Calculated properties

With r2SCAN+D4, we obtain for RbO2Cl (Cmcm, orthorhombic) (cell parameters taken from KO2Cl) a static dielectric constant κ of 5.3.
With DFT (r2SCAN), we obtain for Li2YO6I (R-3) (at 16 GPa) a static dielectric constant κ of 11.3.
With DFT (PBEsol), we obtain for GaAl2P2As (I-4m2) a static dielectric constant κ of 11.7.
With r2SCAN+D3(BJ), we obtain for SrAl2O4 (P2_1, monoclinic) a static dielectric constant κ of 8.6.
With DFT (PBEsol), we obtain for ordered Cs0.5K0.5Br (R-3m, rhombohedral) (at p = 3 GPa) a static dielectric constant κ of 4.7.
Calculations on CsPb2F5 (I4/mmm) (+1.6% uniaxial strain along [100], other dimensions held) with DFT (PBEsol) yield a static dielectric constant κ of 22.9.
Calculations on Y2SiMoO8 (I-4, tetragonal) ((001)-plane biaxial strain: -1.2%) with DFT (PBEsol) yield a static dielectric constant κ of 17.5.
With DFT (PBEsol), we obtain for CaTaNO2 (P4mm) a static dielectric constant κ of 32.6.
Calculations on Na2YScSe4 (P2/m, monoclinic) with DFT (PBEsol) yield a static dielectric constant κ of 16.2.
With r2SCAN+D3(BJ), we obtain for Bi2ScAlO6 (R3, rhombohedral) a static dielectric constant κ of 45.0.
With DFT (r2SCAN), we obtain for Cs2HgClBr3 (Immm, orthorhombic) ((100) plane strained biaxially by +1%, remaining dimensions unchanged) a static dielectric constant κ of 10.7.
With r2SCAN+D4, we obtain for SrO2 (Cmcm) (-3% uniaxial strain along [100], other dimensions held) a static dielectric constant κ of 6.3.
Calculations on Na2HOBr (P2_1/m, monoclinic) with DFT (r2SCAN) yield a static dielectric constant κ of 6.5.
With DFT (PBEsol), we obtain for Mg3HgZn2S2Se4 (P1, triclinic) a static dielectric constant κ of 9.7.
With r2SCAN+D4, we obtain for PSF3 (Pmn2_1, orthorhombic) a static dielectric constant κ of 2.6.
With DFT (PBEsol), we obtain for BaLuO6Br (P312) (on the lattice of BaLuO6I) (remark: doubtful) a static dielectric constant κ of 14.4.